TASK on r²SCAN geometries run on crystalline Si3Ge (P-4m2) with 1.9×10²⁰ cm⁻³ of Al impurities at 0.521% Si-site occupancy, ordered alloy, neutral dopants (periodic supercell), site neighbored by 2 Si and 2 Ge, pristine r2SCAN lattice, site symmetry mm2, spin-orbit coupling excluded (remark: not checked against measurements; another form is close in energy, and other methods may prefer it) finished: energy of the conduction valley at 0.33 of the way from Γ to Z relative to the band edge (undoped host) = 0.254 eV, change on doping in the energy of the conduction valley at 0.33 of the way from Γ to Z relative to the band edge = 0.002 eV
HSE06 on r²SCAN geometries run on heavily lead-doped Si3Ge (P-4m2) with 4.17% silicon-site substitution (1.5×10²¹ cm⁻³), ordered alloy, neutral dopants (periodic supercell), site neighbored by 2 Si and 2 Ge, pristine r2SCAN lattice, site symmetry mm2, spin-orbit coupling excluded (remark: not checked against measurements; another form is close in energy, and other methods may prefer it) finished: energy of the conduction valley at 0.33 of the way from Γ to Z relative to the band edge (undoped host) = 0.180 eV, change on doping in the energy of the conduction valley at 0.33 of the way from Γ to Z relative to the band edge = -0.017 eV
TASK on r²SCAN geometries run on Si3Ge (P-4m2) with Pb on 3.12% of the Ge sites (3.8×10²⁰ cm⁻³), ordered alloy, periodic array of neutral dopants, at the undoped r2SCAN lattice, no spin-orbit coupling (remark: not checked against measurements) finished: energy of the conduction valley at 0.33 of the way from Γ to Z relative to the band edge (undoped host) = 0.254 eV, change on doping in the energy of the conduction valley at 0.33 of the way from Γ to Z relative to the band edge = 0.027 eV
TASK on r²SCAN geometries run on crystalline Si3Ge (P-4m2) with 3.8×10²⁰ cm⁻³ of Sn impurities at 1.04% Si-site occupancy, ordered alloy, neutral dopants (periodic supercell), site neighbored by 2 Si and 2 Ge, pristine r2SCAN lattice, site symmetry mm2, spin-orbit coupling excluded (remark: not checked against measurements; another form is close in energy, and other methods may prefer it) finished: energy of the conduction valley at 0.33 of the way from Γ to Z relative to the band edge (undoped host) = 0.254 eV, change on doping in the energy of the conduction valley at 0.33 of the way from Γ to Z relative to the band edge = 0.000 eV
r2SCAN meta-GGA run on crystalline Si3Ge (P-4m2) with 3.8×10²⁰ cm⁻³ of N impurities at 1.04% Si-site occupancy, ordered alloy, q = 0 dopants in a periodic supercell, 4 Si first neighbours, undoped-host r2SCAN lattice parameters, site symmetry Cs, scalar-relativistic (remark: not checked against measurements; another form is close in energy, and other methods may prefer it) finished: energy of the conduction valley at 0.33 of the way from Γ to Z relative to the band edge (undoped host) = 0.189 eV